With DFT (r2SCAN), we obtain for undissociated screw dislocation with interstitial K at its core, in elemental silicon in Fd-3m (Burgers vector 1/2⟨110⟩, line along ⟨110⟩, core structure: glide set, reconstructed with a double period, one defect per 15.4 Å of line) a distance from K to its nearest atom (in the bulk, charge +1) of 2.59 Å and a Löwdin charge of K (in the bulk, charge +1) of 0.85 e. With optB88-vdW//rev-vdW-DF2, we obtain for the reaction CH3CH(CH3)OH* → CH3CH(CH3)O* + H* on Mo(110) precovered with 1.1 PhMe per nm² (1.75 nm² cell) (remark: the same calculation in rev-vdW-DF2 missed its lab check on clean surfaces' barriers; the clean surface's cell may differ in width) an energy of the transition state less that on the clean surface, both relative to the gas of 0.07 eV. With HSE06 on r²SCAN geometries, we obtain for an O atom (bonded to 1 In and 3 Zn; 2.78 Å from the defect) at interstitial H (charge +1; as a hydroxyl; nearest metals Zn at 2.4 Å, Zn at 2.5 Å, In at 2.6 Å, In at 2.9 Å and Zn at 2.9 Å) in a-In-Zn-O (cation ratio In:Zn = 1:3) (remark: such values missed their lab check; a learned potential made the glass; includes a lasting rearrangement of the glass) a quadrupole coupling C_Q of ¹⁷O of 2.51 MHz. Calculations on the etch step (*Ge)2(*GeH)GeF + HF(g) → (*Ge)2GeF2 + *GeH2 (HF breaking the Ge-Ge dimer bond) on (2×1) Ge(100) with one hydrogen atom chemisorbed on each atom of the surface dimers (1.28 nm² supercell) with HSE06-D3(BJ)//r²SCAN+rVV10 (remark: not checked against measurements) yield an adsorption energy before reaction (negative if bound) of -0.49 eV. With DFT (r2SCAN), we obtain for vanadium(III) nitride in Fm-3m (under uniaxial tension along [110], all other stress components relaxed) (remark: in r2SCAN the structure is unstable, or nearly so, even before it's strained) a strain energy (at 30% tensile strain) of 464.1 meV/atom, a strain energy (at 32.5% tensile strain) of 528.9 meV/atom, a strain energy (at 35% tensile strain) of 594.9 meV/atom, a strain energy (at 37.5% tensile strain) of 661.3 meV/atom, a strain energy (at 40% tensile strain) of 728.0 meV/atom and a strain energy (at 42.5% tensile strain) of 794.6 meV/atom. With PBE0-D3(BJ)/SMD//B3LYP-D4, we obtain for H<sub>3</sub>O⁺-assisted hydrolysis of Si(OH)F<sub>2</sub>–OSiH<sub>3</sub> (a cluster mimicking SiO<sub>2</sub>) at the Si–O bond in water (2 extra explicit H2O, [etchant] = 1 M, associative pathway) (remark: this method missed its lab check; the change with temperature is unreliable; probably too high, as the hydronium must stay beside the bond) a log10 of the Eyring rate per bond in s⁻¹ (80 °C, 1 mol/L of etchant) of 0.1 and a log10 of the Eyring rate per bond in s⁻¹ (160 °C, 1 mol/L of etchant) of 0.7. Calculations on Mn on Ga's site next to Sn on Ga's site in wurtzite GaN in P63mc (in its lowest form at each charge) with hybrid DFT (HSE06) (remark: not checked against measurements) yield a change in formation energy at a hydrostatic volume change of -1.5% (charge 0) of 197 meV, a change in formation energy at a hydrostatic volume change of +1.5% (charge 0) of -192 meV, a change in formation energy at -2% biaxial strain in the (001) plane (charge 0) of 392 meV, a change in formation energy at +2% biaxial strain in the (001) plane (charge 0) of -405 meV, a change in formation energy at -1% strain under uniaxial stress along [100] in the most favourable orientation (charge 0) of 60 meV and a change in formation energy at +1% strain under uniaxial stress along [100] in the most favourable orientation (charge 0) of -74 meV. Calculations on the first transition state in the aqueous cleavage of the Si-O bond of Si(OSiH3)F2-OSiH3 (a cluster model of SiO2) by OH⁻ (no further explicit waters, etchant at 1 mol/L, associative path; at this point: Si-O forms) with B3LYP-D4/C-PCM yield a Si-O distance (bond to the leaving group) of 1.601 Å, a magnitude of the imaginary frequency of 140 cm-1, a Si-O distance (forming bond) of 2.869 Å and an angle between the forming bond and the bond to the leaving group of 75 degrees. With hybrid DFT (HSE06), we obtain for C on O's site next to Ti on Hf's site in HfZrO4 in Pc (polar orthorhombic phase, Hf and Zr in alternate (001) planes, charge -1, spin 1/2, on the O site with 2 Hf and 1 Zr at a mean 2.11 Å, about C1 symmetry, nucleus: O with 2 Zr at 2.03 to 2.15 Å and 1 Hf at 2.11 Å, 2.93 Å from the atom with the most spin) (remark: this charge is never the stable one) a net p spin on the atom (in its PAW sphere) of 0.013 electrons. With r²SCAN+rVV10, we obtain for the band of the antisymmetric Zr-O stretch of OH bonded to two Zr (2 modes per cell) at the reacting site after the step O-H* + MoO2Cl2 → O-MoO2Cl* + HCl on hydroxylated monoclinic ZrO2(001), with 7.5 bridging OH per nm² (1.1 nm² cell) (remark: such values missed their lab check in r2SCAN+rVV10; the product may have lower forms; less sure, as it couples to atoms that were held) a harmonic wavenumber of the band's lowest mode of 518 cm-1 and a harmonic wavenumber of the band's highest mode of 545 cm-1. Calculations on CH<sub>3</sub>I on the Sc/Si-terminated ScSi(010) surface (c < a < b setting) with optB88-vdW//rev-vdW-DF2 (remark: the same calculation in rev-vdW-DF2 missed its lab check on binding energies) yield a harmonic free energy of adsorption at 10 Pa (200 °C) of 0.13 eV, a harmonic free energy of adsorption at 10 Pa (300 °C) of 0.34 eV and a harmonic free energy of adsorption at 10 Pa (400 °C) of 0.55 eV. With PBE0-D3(BJ) on r²SCAN+rVV10 geometries, we obtain for the reaction Ti-O + NH3 → Ti-NH2 + H-O of one molecule with one Ti-O bond in TiSi<sub>2</sub>O<sub>6</sub> glass (single typical site: bond length 1.79 Å, Ti under attack with 5 O neighbors, departing O with 2 Ti neighbors and a bond angle of 120°) (remark: not checked against measurements; a learned potential made the glass; other bonds change too; the search is unsure in glasses with a metal) an energy of the molecule beside the bond before it reacts (relative to the free gas and the empty glass) of -0.51 eV. With r²SCAN on HSE06 geometries, we obtain for a Rh interstitial in beta-trisilicon tetranitride in P6<sub>3</sub>/m (charge -2, spin 1/2, about C3h symmetry, nucleus: Si with 4 N at 1.73 to 1.75 Å, 3.08 Å from the atom with the most spin, mean of 6 alike) (remark: this charge is never the stable one; the isotropic part lacks core polarization) an isotropic ²⁹Si hyperfine coupling a of 2.41 MHz and an axial ²⁹Si hyperfine coupling b (A∥ = a + 2b) of -0.30 MHz. Calculations on the reaction Ru(dmpd)2* → Ru(dmpd)* + dmpd* on Ru(0001) precovered with 0.6 dmpd per nm² (1.59 nm² cell, dmpd: 2,4-dimethylpentadienyl) with optB88-vdW//rev-vdW-DF2 (remark: the same calculation in rev-vdW-DF2 missed its lab check on clean surfaces' barriers; the path may rise further; any barrier to entering the layer is left out; only an estimate, as no saddle converged) yield an energy of the transition state relative to the gas-phase reactant of -0.20 eV. Calculations on a H interstitial in zinc blende ZnS in F-43m (charge -1, C2v symmetry, local vibrational mode: the highest of 3) with DFT (r2SCAN) yield a share of the mode's kinetic energy (on the defect's H) of 0.99 and an angle of the motion from a ⟨110⟩ direction (for the defect's H) of 0 degrees. With DFT-PBEsol, we obtain for Ti_2 on single-layer MoSe<sub>2</sub> (best structure from the search, no reaction with the substrate) (remark: the same calculation in r2SCAN+rVV10 missed its lab check) a binding energy per atom against isolated adatoms (positive if bound) of 0.68 eV, an energy to detach one atom as an isolated adatom of 1.36 eV, an energy per atom relative to the bulk metal of 2.64 eV and a binding energy per atom against free atoms (positive if bound) of 3.18 eV.